Compound & Space group & Case & Theory & Remark & Result \\
\hline
chlorinated (-111) facet of m-HfO$_{2}$ carrying 9.2 Cl per square nanometre & - & ligand transfer Cl* + Htfac → tfac* + HCl (tfac = trifluoroacetylacetonate), which hands tfac to a top Hf atom (originally bonded to 4 O and 3 Cl), 1.31 nm² cell & HSE06-D3(BJ)//r²SCAN+rVV10 & r2SCAN+rVV10 missed its lab check on barriers; a higher saddle may lie on the way; a lower path may exist; includes the strain of a crowded layer & ΔE‡ relative to the adsorbed state 1.51 eV; ΔE$_{TS}$ (relative to the separated reactants) 0.93 eV; overall barrier including desorption (largest rise from any state to a later one) 1.51 eV \\
zinc-blende ZnTe & - & interstitial O (O$_{\mathrm{i}}$) diffusion, path: the lowest for long-range travel, charge 0 & PBEsol & not checked against measurements & ΔP$_{min}$, lowest principal value of the transition-state elastic dipole tensor less the orientational average of the ground-state one (P > 0 for expansion) -1.1 eV; middle principal value of the elastic dipole difference between the transition state and the orientational average of the ground state, positive for expansion -0.5 eV; maximum eigenvalue of the elastic dipole difference P$_{saddle}$ − ⟨P$_{gs}$⟩, with ⟨ ⟩ the average over orientations (positive = expansive) 1.6 eV \\
amorphous In-Ga-Zn oxide (In:Ga:Zn = 2:1:2) & - & O atom (neighbours Ga at 1.87 Å (which has 4 O), Zn at 2.01 Å (5 O), In at 2.16 Å (5 O); 2.61 Å from the defect) at interstitial H (charge -1; as H on metal; nearest metals Zn at 1.6 Å, Ga at 1.8 Å, In at 2.8 Å, In at 3.1 Å and In at 3.3 Å) & HSE06 on r²SCAN geometries & such values missed their lab check; a learned potential made the glass; usually not the lowest form at this charge & ¹⁷O NMR quadrupolar coupling parameter C_Q -4.77 MHz; η (EFG) 0.87 \\
β-Si$_{3}$N$_{4}$(0001) (NH$_{2}$: 6.0 nm⁻², NH: 6.0 nm⁻²) & - & band of the antisymmetric N-H stretch of weakly hydrogen-bonded NH2 bonded to Si (one mode per cell) at the reacting site after the step N-H* + Ru(EtCp)(dmpd) → N-Ru(EtCp)* + Hdmpd (dmpd = 2,4-dimethylpentadienyl), 1.5 nm² cell & PBEsol & not checked against measurements; the product may have lower forms; rough, from few k-points & sum of the two in-plane components of the infrared intensity per cell 440 km/mol \\
cubic diamond (C) & - & nearest-neighbor O$_{\mathrm{C}}$–v$_{\mathrm{C}}$ pair, charge +1, spin 1/2, about Cs symmetry, nucleus: C with 3 C at 1.49 to 1.51 Å, 2.66 Å from the atom with the most spin & r²SCAN on HSE06 geometries & may be spin-contaminated; in a test radical the isotropic part was over 25% off the all-electron value & isotropic ¹³C hyperfine coupling constant -160 MHz; anisotropic ¹³C HFC A$_{aniso}$ (A∥ = A$_{iso}$ + 2A_aniso) -44.5 MHz \\
step MoO$_{2}$Br$_{2}$* + Al* → MoO$_{2}$Br* + AlBr* on Mo(321) with a preadsorbed Al coverage of 5.4 nm⁻² & - & 1.11 nm² cell & harmonic transition-state theory on RPBE//rev-vdW-DF2 & it may split as it lands; may be too fast, as any rise to the separated fragments isn't counted & base-10 logarithm of the per-site forward rate constant in s⁻¹ at 200 °C and unit coverages 9.7; base-10 logarithm of the per-site forward rate constant in s⁻¹ at 300 °C and unit coverages 10.2; base-10 logarithm of the per-site forward rate constant in s⁻¹ at 400 °C and unit coverages 10.6 \\
Al(CH$_{3}$)$_{3}$ on Al-terminated RuAl(100) with 5.6 Cl atoms per nm² preadsorbed & - & 1.07 nm² cell & rev-vdW-DF2 & the search may have missed a lower arrangement of the layer & nearest-neighbor distance from adsorbate Al to surface Al 2.60 Å; smallest bond length between Al of the adsorbate and Ru of the surface 2.74 Å; smallest bond length between C of the adsorbate and Al of the surface 2.14 Å; longest Al–C bond in the adsorbed species 2.19 Å \\
Ti2AlN & P63/mmc & O trapped at a vacancy of Al, O next to 3 Ti & r2SCAN & - & partial charge on oxygen from Bader analysis -1.24 e; oxygen atomic volume V from Bader partitioning 12.3 Å3 \\